Simulation summary

single Ag adatom on clean RuO$_2$(110) by r²SCAN+rVV10 (remark: this method missed its lab check on metal adatoms; the slab's magnetism may be an artefact) => adatom adsorption energy, E$_{ads}$ = E(slab+atom) − E(slab) − E(atom) -1.717 eV
Cr adatom on Cu(110) by PBEsol (remark: the same calculation in r2SCAN+rVV10 missed its lab check on metal adatoms) => adatom adsorption energy, E$_{ads}$ = E(slab+atom) − E(slab) − E(atom) -3.029 eV
hydroxylated m-HfO$_2$(-111) (terminal OH: 2.3 per nm², bridging OH: 2.3 per nm²), ordered monolayer of the aminosilane C16H37NSi (O-H* + R-SiMe2(NMe2) → O-SiMe2R* + HNMe2, R = dodecyl), coverage 2.29 molecules nm⁻², 1 per surface cell by rev-vdW-DF2 (remark: this kind of calculation missed its lab check; such changes were mostly too negative) => vacuum level shift ΔE$_{vac}$ on coating, excluding band bending -0.39 eV
rhombohedral LaAlO3 [R-3c], Ti on Al's site, in its lowest form at each charge by r²SCAN (remark: not checked against measurements) => (+1/0) CTL above the VBM 3.53 eV
sapphire (alumina), silicon–hydrogen defect pair ($\mathrm{Si_{Al}}$–$\mathrm{H_{i}}$), spin-polarized, total moment 1 μB at charge state -1 and 0 μB at charge state -2, not the lowest-energy structure but a metastable one at charge state -1 by DD-r²SCAN (remark: it has rearranged away from the named sites; such barriers missed their lab check, and real ones can be far lower) => E$_b$,n (classical, CC diagram, q = -1 before capture) 0.00 eV, Marcus barrier for conduction-band electron capture by the -1 charge state 0.00 eV
GaAlAs$_2$ (P-4m2) doped with cadmium to 3.4×10²⁰ cm⁻³ (3.12% of the gallium sites), non-SOC calculation, ordered alloy host at its undoped r2SCAN lattice constants, periodic neutral impurity array by r²SCAN (remark: not checked against measurements) => doping-induced valence band edge shift (aligned at the host cores) 0.082 eV, Bloch spectral weight of the VB edge 86 %, Cd-projected weight of the valence-band edge 3.3 %, host-core-aligned shift of the conduction band minimum (CBM) with doping 0.042 eV, fraction of spectral weight preserved at the conduction band edge 96 %, Cd character at the bottom of the conduction band 0.2 %
Hf on Mo's site in a stack of monoclinic HfO2(010) between Mo(110) electrodes with 5.6 more O per nm², outermost electrode layer at interface 1, site coordinated by 9 Mo + 2 O, 9.4×10¹³ cm⁻² by HSE06 (remark: one site in one model; only its sign was checked against measurements) => change in n-type Schottky barrier height, ΔSBH_n (positive with rising EWF) 0.00 eV
In-Ga-Zn oxide (amorphous, 1:2:1 metal atomic ratio), O atom (bonded to 3 Ga; 3.59 Å from the defect) at interstitial H (charge -1; as a hydroxyl; nearest metals Ga at 2.4 Å, Zn at 2.6 Å, In at 3.0 Å, Ga at 3.1 Å and Ga at 3.5 Å) by r²SCAN (remark: not checked against measurements; a learned potential made the glass; it may ionize in a larger cell; metals trap two of the electrons, and in HSE06 such forms are almost never as stable as charge +1; without the cell's charged background, about 0.2 eV higher per unit of positive charge; with the core hole its sign may differ) => O 1s BE shift (initial state only) vs. mean O BE of the defect-free film 0.67 eV, ΔE$_B$(O 1s, initial state) with respect to the same site in the defect-free cell 0.13 eV
beta-Ga2O3 [C2/m], Fe on Ga's site next to Mg on Ga's site, in its lowest form at each charge by DD-r²SCAN (remark: not checked against measurements) => (0/-1) CTL above the VBM 1.53 eV, dε(0/-1)/dP, referenced to the VBM 19 meV/GPa, d[E$_C$ − ε(0/-1)]/dP 26 meV/GPa
product complex of the gas-phase protolysis NiCp(NO) + HCl → NiCl(NO) + CpH, singlet state by PBE0-D3(BJ)//ωB97X-D3(BJ) (remark: not checked against measurements; spin-contaminated) => H − H(separated reactants) at 298 K -12.4 kJ/mol
In-Ga-Zn oxide (amorphous, 2:1:3 metal atomic ratio), O atom (bonded to 2 Ga and 1 Zn; 3.74 Å from the defect) at an O vacancy holding one H (charge -1; as H on metal; the missing O was bonded to 1 In and 3 Zn; nearest metals In at 1.6 Å, Zn at 2.0 Å, Zn at 2.0 Å, Zn at 2.2 Å and Zn at 3.1 Å) by r²SCAN (remark: such values missed their lab check; a learned potential made the glass; it may ionize in a larger cell; metals trap two of the electrons, and in HSE06 such forms are almost never as stable as charge +1) => ¹⁷O quadrupole coupling C_Q (eQV_zz/h) 5.29 MHz, quadrupolar asymmetry 0.43
surface step Ir(acac)2* + O* → Ir(acac)* + CH$_3$C(O)$_2$CHC(CH$_3$)O* on the iridium (100) surface, acac: acetylacetonate by RPBE//rev-vdW-DF2 (remark: this method puts whole depositions too far uphill) => reaction energy with each species adsorbed separately 0.18 eV
zinc-blende GaP [F-43m], Pb on Ga's site by r²SCAN (remark: this charge state isn't settled) => r$_{min}$(Pb–P), charge state q = +1 2.54 Å, Pb dopant offset from the lattice site at q = +1 0.06 Å, r$_{min}$(Pb–P), charge state q = 0 2.61 Å, Pb dopant offset from the lattice site at q = 0 0.05 Å, r$_{min}$(Pb–P), charge state q = -1 2.66 Å, Pb dopant offset from the lattice site at q = -1 0.56 Å
GaN (gallium nitride), cadmium–sulfur defect pair ($\mathrm{Cd_{Ga}}$–$\mathrm{S_{N}}$), lowest-energy configuration for each charge state by HSE06 (remark: it may have changed its form; not checked against measurements) => (+1/0) charge transition level above the VBM at +2% biaxial strain in the (001) plane 0.105 eV
IrO$_2$ (iridium oxide) [P4$_2$/mnm], I at a vacancy trap on the Ir sublattice, I coordinated by 6 O, vacancy formation energy included, I from HI releasing H$_2$, removed Ir referenced to elemental Ir by RPBE on rescaled r²SCAN geometries (remark: not checked against measurements) => heat of solution without zero-point correction 3.83 eV, ZPE-corrected solution energy (ZPE from r2SCAN) 3.86 eV
CuAu-I ordered As$_2$GaIn, silicon–vacancy defect pair ($\mathrm{Si_{Ga}}$–$\mathrm{V_{In}}$), In and Ga in alternate (001) planes (the real alloy is mostly random), charge 0, C1 symmetry, local vibrational mode: the highest of 3 by PBEsol at r²SCAN's lattice => harmonic wavenumber for a supercell of 64 lattice sites with single-k-point sampling 341 1/cm